Calculated properties

According to DFT (r2SCAN), the 13 non-hydroxyl O atoms (those within 4 Å of the defect) at interstitial H (charge +1; as a hydroxyl; nearest metals In at 2.4 Å, Zn at 2.5 Å, Zn at 2.6 Å, In at 2.6 Å and Ga at 2.7 Å) in amorphous InGaZnO4 (remark: not checked against measurements; a learned potential made the glass; without the cell's charged background, about 0.2 eV higher per unit of positive charge) has a site-averaged initial-state O 1s CLBE shift relative to the same sites without the defect of 0.14 eV.